DFT (r2SCAN) predicts that Pd on Ge's site in diamond-cubic Ge (space group Fd-3m) (in its lowest form at each charge) (remark: the spin is unsure) has a transition level above valence band (+1/0) of 0.02 eV, a pressure coefficient of the transition level's height above the valence band (+1/0) of -8 meV/GPa and a pressure coefficient of the transition level's depth below the conduction band (+1/0) of 54 meV/GPa.
RPBE gives CoAl (space group Pm-3m) ((110)[001] shear at a constant hydrostatic pressure of 4 GPa, other stress components relaxed, stress and strain relative to the hydrostatic state) a true shear stress (at 21% shear strain) of 21.0 GPa, a true shear stress (at 24.5% shear strain) of 21.8 GPa, a true shear stress (at 28% shear strain) of 22.0 GPa, a true shear stress (at 31.5% shear strain) of 21.5 GPa and a true shear stress (at 35% shear strain) of 20.6 GPa.
r2SCAN ΔSCF predicts that the sodium-gallium pair (Na<sub>Mg</sub>–Ga<sub>Mg</sub>) in rocksalt MgO (charge 0, atom: Na with 6 O at 2.20 to 2.22 Å, part of the defect) (remark: such values missed their lab check, which had only other elements) has a core-level Na 1s binding-energy shift (relative to Na on Mg's site at charge -1) of 0.46 eV, an initial-state part of the Na 1s shift (relative to Na on Mg's site at charge -1) of 0.46 eV and a final-state (screening) part of the Na 1s shift (relative to Na on Mg's site at charge -1) of 0.00 eV.
DFT (r2SCAN) predicts that the silicon-magnesium pair (Si<sub>C</sub>–Mg<sub>Si</sub>) in 4H-SiC (space group P6<sub>3</sub>mc) (on the quasi-cubic site of C and the quasi-cubic site of Si, net spin 1 μB at charge -1 and 0 μB at charge -2) (remark: the pair isn't bound at some charges; this method missed its lab check) has a transition level above valence band (-1/-2) of 2.02 eV and a transition level below conduction band (-1/-2) of 0.59 eV.